Simulation summary

At the PBEsol level, Bi5Se8 in F-43m (remark: doubtful: the average over energy may be far from the value at the Fermi level itself, and can even change the other way) shows a density of states N(E) averaged over approximately EF ± 0.4 eV of 0.422 states/eV per atom.

According to GAM, a neutral Cu-site vacancy in Ta2CuAl5 in P4/mmm (32-atom simulation cell) has a density of states N(E) averaged over approximately EF ± 0.4 eV of 0.525 states/eV per atom.

At the r²SCAN+rVV10 level, Mo5RuAl2 in P-4m2 shows a density of states N(E) averaged over approximately EF ± 0.4 eV of 0.537 states/eV per atom.

According to PBEsol, a neutral Mg-site vacancy (site 4 of 4) in Mg7In4Sn in P-3m1 (48-atom simulation cell) has a density of states N(E) averaged over approximately EF ± 0.4 eV of 0.371 states/eV per atom.

At the PBEsol level, NdRhSi3 in I4mm shows a density of states N(E) averaged over approximately EF ± 0.4 eV of 1.308 states/eV per atom, a degree of spin polarisation around EF of 76.29 % and a largest single-site spin moment (m_max) of 3.167 μB.

According to rev-vdW-DF2, Y2InN in R-3m has a density of states N(E) averaged over approximately EF ± 0.4 eV of 0.556 states/eV per atom.

According to r²SCAN+rVV10+SOC, a Se atom occupying a C lattice site (site 4 of 5) in Nb4W2C5 in C2 (1 of 15 replaced) has a density of states N(E) averaged over approximately EF ± 0.4 eV of 0.407 states/eV per atom.

According to MS0, LaAuAgGe2 in I-4m2 has a density of states N(E) averaged over approximately EF ± 0.4 eV of 0.260 states/eV per atom.

At the HSE06 level, CsCl-type FeSi shows a density of states N(E) averaged over approximately EF ± 0.4 eV of 0.098 states/eV per atom.

According to LDA, B substituting for C (site 2 of 2) in Si7C in Cm (1 in 4) has a density of states N(E) averaged over approximately EF ± 0.4 eV of 0.106 states/eV per atom.

At the r²SCAN+D3(BJ) level, a Zn atom occupying an Al lattice site (site 1 of 5) in Ti3Ru8Al5 in I4mm (1 of 10 replaced) shows a density of states N(E) averaged over approximately EF ± 0.4 eV of 0.661 states/eV per atom.

According to r²SCAN-L, full-Heusler MnCo2Al has a density of states N(E) averaged over approximately EF ± 0.4 eV of 0.689 states/eV per atom, a degree of spin polarisation around EF of 53.07 % and a largest single-site spin moment (m_max) of 2.736 μB.

According to r2SCAN, a neutral As vacancy in BaNbNiAs2 in I-4m2 (25-atom cell) has a density of states N(E) averaged over approximately EF ± 0.4 eV of 0.654 states/eV per atom.

According to PBEsol, a Li atom occupying a Pd lattice site in PdSe2 in Pa-3 (1 of 8 replaced) has a density of states N(E) averaged over approximately EF ± 0.4 eV of 0.551 states/eV per atom.

At the r²SCAN+rVV10 level, a neutral Zr-on-Mo antisite in Ti2Zr2MoC5 in R3m (40-atom cell) shows a density of states N(E) averaged over approximately EF ± 0.4 eV of 0.224 states/eV per atom.

At the HISS level, As substituting for Sn (site 2 of 2) in ScRu4Sn3 in I4/mmm (1 in 12) shows a density of states N(E) averaged over approximately EF ± 0.4 eV of 0.150 states/eV per atom.

At the r2SCAN level, a Sc atom occupying a Zr lattice site in ZrAgCu in P-6m2 (1 of 12 replaced) shows a density of states N(E) averaged over approximately EF ± 0.4 eV of 0.638 states/eV per atom.

According to r2SCAN, SrCa2PdAl3Ge2 in Amm2 has a density of states N(E) averaged over approximately EF ± 0.4 eV of 0.384 states/eV per atom, a shear modulus (VRH average) of 46.66 GPa, a VRH Young's modulus of 113.2 GPa, a ΔH_mix relative to Ca3PdAl3Ge2 (P-62m) and Sr3PdAl3Ge2 (P-62m) of 6.598 meV/atom, a ν (Hill average) of 0.213 and a longitudinal acoustic velocity (polycrystalline average) of 5.434 km/s.

According to rev-vdW-DF2, LaPo in Fm-3m has a density of states N(E) averaged over approximately EF ± 0.4 eV of 0.613 states/eV per atom.

At the r2SCAN level, an As atom occupying a Ge lattice site (next to 3 Hf and 6 Ru) in HfRuGe in Cc (1 of 12 replaced) shows a density of states N(E) averaged over approximately EF ± 0.4 eV of 0.323 states/eV per atom.

At the r²SCAN+SOC level, a neutral native Y interstitial in LaYSc6 in P-6m2 (24-atom simulation cell) shows a density of states N(E) averaged over approximately EF ± 0.4 eV of 1.378 states/eV per atom.

At the r2SCAN level, Lu substituting for Ti in L12 TiIr3 in Pm-3m (1 in 8) shows a density of states N(E) averaged over approximately EF ± 0.4 eV of 0.754 states/eV per atom.

According to r2SCAN, Ni2GaGeO6 in R3 has a density of states N(E) averaged over approximately EF ± 0.4 eV of 0.215 states/eV per atom, a degree of spin polarisation around EF of 99.75 % and a largest single-site spin moment (m_max) of 1.381 μB.

According to r²SCAN+rVV10, IrRhZnAl in F-43m has a density of states N(E) averaged over approximately EF ± 0.4 eV of 0.266 states/eV per atom.